Computed values

CaAu₆Zn₆ (C2/m, No. 12) was studied in r2SCAN meta-GGA, where its density of electronic states g(E) within roughly 0.4 eV on either side of the Fermi level equals 0.276 states/eV per atom. Within r2SCAN meta-GGA, a neutral Mg vacancy in Mg3Ag3Sn (P63/m) (28-atom cell) is found to have a density of electronic states g(E) within roughly 0.4 eV on either side of the Fermi level of 0.276 states/eV per atom. Within r2SCAN meta-GGA, Ti₂TaSi₆ (C222, No. 21) is found to have a density of electronic states g(E) within roughly 0.4 eV on either side of the Fermi level of 0.293 states/eV per atom. Within DFT (PBEsol), ZrCu₇Al₅ (Cm, No. 8) is found to have a density of electronic states g(E) within roughly 0.4 eV on either side of the Fermi level of 0.299 states/eV per atom. Within r2SCAN meta-GGA, Hf₂TiRu₂NiGa₂Al (Pm, No. 6) is found to have a density of electronic states g(E) within roughly 0.4 eV on either side of the Fermi level of 0.539 states/eV per atom and an energy relative to the composition-weighted average of Ti₃Ru₂NiGa₂Al and Hf₃Ru₂NiGa₂Al in their Amm2 forms of 9.751 meV atom⁻¹. Within DFT (PBEsol), V₃Cr₄ (R3m, No. 160) is found to have a density of electronic states g(E) within roughly 0.4 eV on either side of the Fermi level of 0.828 states/eV per atom. Within rVV10, 1T-TiS₂ is found to have a density of electronic states g(E) within roughly 0.4 eV on either side of the Fermi level of 0.255 states/eV per atom. Hf₂CoAu (P2₁/m, No. 11) was studied in DFT (PBEsol), where its density of electronic states g(E) within roughly 0.4 eV on either side of the Fermi level equals 0.612 states/eV per atom. Within WC, Ag substituting for Au (14-fold site) in Mg4Au3As (R-3m) (1 in 12) is found to have a density of electronic states g(E) within roughly 0.4 eV on either side of the Fermi level of 0.274 states/eV per atom. Within r2SCAN meta-GGA, WPt₆Ni (P4/mmm, No. 123) is found to have a density of electronic states g(E) within roughly 0.4 eV on either side of the Fermi level of 0.780 states/eV per atom, a spin polarisation in the vicinity of the Fermi level of -27.62 % and a highest spin moment of any atom of 1.013 Bohr magnetons. Nb6MoRu (Pm-3) was studied in OFR2, where its density of electronic states g(E) within roughly 0.4 eV on either side of the Fermi level equals 1.004 states/eV per atom. La-site K (KLa) in CaLaSe₂ (P4/mmm, No. 123) (6.25% K doping) was studied in DFT (PBEsol), where its density of electronic states g(E) within roughly 0.4 eV on either side of the Fermi level equals 0.361 states/eV per atom.